Computed values

* a 5-layer stack of WS2 in AbA BcB CbC AcA CaC stacking, sites lettered from the bottom, anions in capitals: r²SCAN+rVV10 (remark: not checked against measurements) atom-averaged electrostatic potential of layer 2 minus that of layer 1 (counting from the bottom) -47.1 mV, electron transfer into layer 2 from the underlying layer 1 1.66 ×10¹² cm⁻², atom-averaged electrostatic potential of layer 3 minus that of layer 2 (counting from the bottom) 0.3 mV, electron transfer into layer 3 from the underlying layer 2 0.00 ×10¹² cm⁻², atom-averaged electrostatic potential of layer 4 minus that of layer 3 (counting from the bottom) 54.9 mV, electron transfer into layer 4 from the underlying layer 3 -1.69 ×10¹² cm⁻²
* 5-layer stack of BN in Ab Ca Bc Ab Ba stacking, stacking written from the bottom layer up, anion sites capitalized: rev-vdW-DF2 with spin-orbit coupling (remark: not checked against measurements) atom-averaged electrostatic potential of layer 2 minus that of layer 1 (counting from the bottom) -108.1 mV, atom-averaged electrostatic potential of layer 3 minus that of layer 2 (counting from the bottom) -140.2 mV, atom-averaged electrostatic potential of layer 4 minus that of layer 3 (counting from the bottom) -139.8 mV, atom-averaged electrostatic potential of layer 5 minus that of layer 4 (counting from the bottom) -30.8 mV
* a 5-layer stack of MoS2 in AbA BcB CaC AcA CbC stacking, sites lettered from the bottom, anions in capitals: rev-vdW-DF2 (remark: not checked against measurements) atom-averaged electrostatic potential of layer 2 minus that of layer 1 (counting from the bottom) -52.8 mV, atom-averaged electrostatic potential of layer 3 minus that of layer 2 (counting from the bottom) -63.1 mV, atom-averaged electrostatic potential of layer 4 minus that of layer 3 (counting from the bottom) -1.4 mV, atom-averaged electrostatic potential of layer 5 minus that of layer 4 (counting from the bottom) -69.8 mV
* 4-layer-thick WSe2 film with an AbA/CaC/AbA/BaB layer sequence, stacking written from the bottom layer up, anion sites capitalized: HSE06 on r²SCAN+rVV10 geometries (remark: not checked against measurements) atom-averaged electrostatic potential of layer 2 minus that of layer 1 (counting from the bottom) 51.2 mV, atom-averaged electrostatic potential of layer 3 minus that of layer 2 (counting from the bottom) -44.4 mV, atom-averaged electrostatic potential of layer 4 minus that of layer 3 (counting from the bottom) -8.1 mV